{"formula": "thermal Ni2Si ALD with the precursor Ni(CH2CHCH2)2 followed by the co-reactant Si2H6 on nickel-terminated δ-phase Ni2Si(100) (lattice constants b < a < c)", "case": "doses: 10 Pa for 2 s then 100 Pa for 10 s, with 5 s purges", "xc": "a mean-field microkinetic model on optB88-vdW//rev-vdW-DF2 (worse than guessing on published processes)", "remark": "this model missed its lab check; growth from the precursor alone may be false; the precursor already loosens a ligand as it lands; the model has no sink for the precursor's carbon, so any that stays limits growth; saturation is unsure, as dense layers rebuild the surface; unlimited, CVD-like growth from an endless supply of gas, off the film's composition, with solid C favoured", "net Ni atom uptake per ALD cycle at 400 °C [atoms/nm²]": 170000, "net Si atom uptake per ALD cycle at 400 °C [atoms/nm²]": 340000}
{"formula": "thermal ALD of NiSi on Ni/Si-terminated NiSi(111) from NiCp2, then SiCl4, then H2", "case": "doses: 10 Pa for 2 s then 100 Pa for 10 s then 100 Pa for 10 s, with 5 s purges", "xc": "a mean-field microkinetic model on optB88-vdW//rev-vdW-DF2 (worse than guessing on published processes)", "remark": "this model missed its lab check; the model has no sink for the precursor's carbon, so any that stays limits growth; no growth of NiSi, with solid SiC favoured; that may be false, as this functional puts deposition too far uphill", "net Ni atom uptake per ALD cycle at 200 °C [atoms/nm²]": 0.00, "net Si atom uptake per ALD cycle at 200 °C [atoms/nm²]": 0.00}
{"formula": "thermal ALD of NiSi2 on Si-terminated NiSi2(111) from NiCp(NO), then SiH3N(CH3)2", "case": "doses: 10 Pa for 2 s then 100 Pa for 10 s, with 5 s purges", "xc": "a mean-field microkinetic model on RPBE//rev-vdW-DF2 (worse than guessing on published processes)", "remark": "this model missed its lab check; growth from the precursor alone may be false; the model has no sink for the precursor's carbon, so any that stays limits growth; saturation is unsure, as dense layers rebuild the surface; no growth of NiSi2, with solid C favoured; that may be false, as this functional puts deposition too far uphill; not yet steady", "net Ni atom uptake per ALD cycle at 400 °C [atoms/nm²]": 0.0072, "net Si atom uptake per ALD cycle at 400 °C [atoms/nm²]": 0.00}